DFT results

crystal	theory	Hill-averaged shear modulus GH [GPa]	E_VRH [GPa]	elastic stiffness coefficient c11 [GPa]	elastic stiffness coefficient c12 [GPa]	elastic stiffness coefficient c13 [GPa]	elastic stiffness coefficient c33 [GPa]	lab value
aluminium nitride	DFT-PBE	120.4	299.0	372.4	127.1	97.15	352.1	shear modulus = 137 GPa (ceramic, 298 K), Young's modulus = 300 GPa (technical ceramic, density 3.0 g/cm3), C11 = 410 GPa (wurtzite, 300 K), C12 = 149 GPa, C13 = 100 GPa, C33 = 395 GPa (wurtzite)